According to PBEsol ΔSCF on r2SCAN+rVV10 geometries, a Si atom (in ClSi; bonded to Cl, and to 3 Ir of the surface) of reacted SiH3Cl (split into ClSi (on Ir) and 3 × H (on Ir)) on clean Ir(111) surface (coverage 0.98 per nm²) (remark: its lab check passed, but had no case like this; other products may be lower) has a Si 2p3/2 core-level binding energy relative to EF (calibrated against one experimental peak) of 100.42 eV.

At the PBEsol ΔSCF on r2SCAN+rVV10 geometries level, a surface Si atom (bonded to 2 Si and 4 Ti, and to B of the adsorbate; 0.1 Å above the adsorbate-free surface's top heavy atom) beside reacted B2H6 (rearranged) on bare, unpassivated (001) surface of the C54 polymorph of TiSi2 (coverage 0.64 per nm²) (remark: its lab check passed, but had no case like this; the thin slab distorts; the surface is metastable, as it has a lower form; other products may be lower) shows a Si 2p3/2 core-level binding energy relative to EF (calibrated against one experimental peak) of 99.19 eV and a ΔBE(Si 2p3/2) vs. the substrate peak of 0.03 eV.

According to r2SCAN ΔSCF on r2SCAN+rVV10 geometries, a surface Si atom (bonded to H and 2 Si, and to C of the adsorbate; 1.4 Å below the adsorbate-free surface's top heavy atom) beside reacted HCOOH (inserted into a surface Si-Si bond) on Si(100)-(2×1) with every dimer capped by one OH and one H, the OH groups aligned on one side of the row (coverage 0.85 per nm²) (remark: other products may be lower) has a Si 2p3/2 binding energy (referenced to the vacuum level of the adsorbate-free surface, calibrated to one measured line) of 104.05 eV, a ΔBE(Si 2p3/2) vs. the substrate peak of 0.48 eV, an initial-state contribution to the Si 2p3/2 core-level shift relative to the substrate peak of -0.02 eV and a relaxation contribution to the Si 2p3/2 chemical shift with respect to the substrate peak of 0.50 eV.

According to PBEsol ΔSCF on r2SCAN+rVV10 geometries, a Si atom (bonded to 3 H and N, and to O of the surface) of intact adsorbed SiH3(NiPr2) on bare MgO(100) (coverage 0.71 per nm²) (remark: its lab check passed, but had no case like this) has a Si 2p3/2 binding energy (referenced to the vacuum level of the adsorbate-free surface, calibrated to one measured line) of 105.03 eV.